First-principles data

| formula | case | functional | remark | result |
|---|---|---|---|---|
| bare ZrN(100) following sulfur adsorption, 4.8 × 10¹⁴ cm⁻² S added | 0.84 nm² supercell | r2SCAN+rVV10 | a rebuilt layer, which a real surface needn't reach; from a provisional projection | average ICOHP of uncleaved zirconium–nitrogen back bonds before the surface is modified (raised surface Zr with 3 added S attached) -3.58 eV; average ICOHP of the intact Zr–N back bonds after modification for a lifted surface Zr atom bonded to 3 added S -3.41 eV |
| AlN(10-10) with one OH on each top Al and one H on each top N, after 2.2 OH per nm² are replaced by Br | 0.93 nm² supercell | r2SCAN+rVV10 | from a provisional projection; the starting surface has a lower form | ICOHP_avg,before of retained Al–N back bonds for surface Al that ends up bonded to 1 added Br -5.43 eV; post-modification mean ICOHP of surviving back bonds to N at surface Al bonded to 1 added Br -5.44 eV |
| initially bare β-Si3N4(10-10), after adsorbing 3.0 H per nm² | 1.32 nm² cell | r2SCAN+rVV10 | a rebuilt layer, which a real surface needn't reach; from a provisional projection | ICOHP_avg,before of retained Si–N back bonds for surface Si that ends up bonded to 1 added H -8.79 eV; post-modification mean ICOHP of surviving back bonds to N at surface Si bonded to 1 added H -7.83 eV |
| GaN(10-10) with one OH on each top Ga and one H on each top N, after 1.0 OH per nm² are replaced by Br | 0.99 nm² supercell | r2SCAN+rVV10 | from a provisional projection | ICOHP_avg,before of retained Ga–N back bonds for surface Ga that ends up bonded to 1 added Br -5.52 eV; post-modification mean ICOHP of surviving back bonds to N at surface Ga bonded to 1 added Br -5.59 eV |